Simulation summary

Compound & Symmetry & Case & Functional & Remark & Result \\
\hline
HfZrO4 & P2_1 & hydrogen at the oxygen position, Wyck. 2a, frac. coords. 0.43 0.14 0.37 & DD-RSH-CAM & further charges may be stable & zero-phonon line (ZPL) for hole capture at q = 0 5.62 eV; relaxation energy for hole capture in charge state 0 1.02 eV; mean energy of the phonons coupled to hole capture by a centre of charge 0 67 meV; lower-bound estimate of the Huang–Rhys parameter S for hole trapping in charge state 0 15.3; classical NMP hole-capture barrier (initial charge state 0) 5.17 eV; peak photon energy emitted if hole capture by the 0 charge state is radiative 4.60 eV \\
CdZnSe2 & I-42d & selenium-on-zinc antisite & r2SCAN+rVV10 with HSE06 band edges & - & E_ZPL (electron capture, initial charge +1) 1.36 eV; relaxation energy E_rel (electron capture, initial charge +1) 0.55 eV; avg. phonon energy (e⁻ capture at q = +1) 20 meV; lower bound on the Huang–Rhys factor S for electron capture in charge state +1 27.6; classical energy barrier to non-radiative electron capture by the defect in charge state +1 0.30 eV; vertical emission energy for radiative electron capture by the +1 state 0.81 eV \\
CsOH·2H2O & Pca2_1 & barium at the cesium position, Wyck. 4a, frac. coords. 0.15 0.4 0.39 & r2SCAN with HSE06 band edges & further charges may be stable & zero-phonon line (ZPL) for hole capture at q = 0 5.20 eV; relaxation energy for hole capture in charge state 0 4.15 eV; mean energy of the phonons coupled to hole capture by a centre of charge 0 134 meV; classical NMP hole-capture barrier (initial charge state 0) 0.07 eV \\
α-PbO2-type TiO2 & - & sulfur at the oxygen position & r2SCAN with HSE06 band edges & further charges may be stable & E_ZPL (electron capture, initial charge +1) 2.26 eV; relaxation energy E_rel (electron capture, initial charge +1) 0.71 eV; avg. phonon energy (e⁻ capture at q = +1) 60 meV; lower bound on the Huang–Rhys factor S for electron capture in charge state +1 11.9; classical energy barrier to non-radiative electron capture by the defect in charge state +1 0.83 eV; vertical emission energy for radiative electron capture by the +1 state 1.54 eV \\